Computed values

r2SCAN+rVV10 gives Rb2In3Br9 [P-3m1] a volumetric mass density of 4.52 g/cc, a signed distance to the hull of all other phases (positive above) of 41 meV per atom and a cohesion energy of 2.89 eV/atom.
r2SCAN meta-GGA gives tetragonal Mg3UN4 [I4/mmm] a volumetric mass density of 6.67 g/cc, a signed distance to the hull of all other phases (positive above) of -153 meV per atom and a cohesion energy of 5.03 eV/atom.
DFT (PBE) gives orthorhombic PbVTe3 [Cmcm] a volumetric mass density of 6.25 g/cc, a signed distance to the hull of all other phases (positive above) of 187 meV per atom, a cohesion energy of 3.28 eV/atom and a D(EF) of 0.59 per eV per atom.
DFT (PBE) gives orthorhombic Li5Sn [Cmcm] a volumetric mass density of 2.38 g/cc, a cohesion energy of 2.17 eV/atom and a D(EF) of 0.36 per eV per atom.
r2SCAN meta-GGA gives tetragonal NaMn2SbTe [I41md] a volumetric mass density of 4.57 g/cc and a cohesion energy of 3.00 eV/atom.
r2SCAN meta-GGA gives Ba2Gd5H12 [I4/mmm] a volumetric mass density of 5.95 g/cc, a signed distance to the hull of all other phases (positive above) of 33 meV per atom, a cohesion energy of 3.40 eV/atom and a D(EF) of 0.28 per eV per atom.
r2SCAN+U gives monoclinic BaLa3Fe4O12 [Cm] a volumetric mass density of 6.59 g/cc, a signed distance to the hull of all other phases (positive above) of 21 meV per atom and a D(EF) of 0.09 per eV per atom.
r2SCAN meta-GGA gives rhombohedral PdPt2Hg [R-3m] (no spin) a volumetric mass density of 17.72 g/cc, a cohesion energy of 3.94 eV/atom and a D(EF) of 1.031 per eV per atom.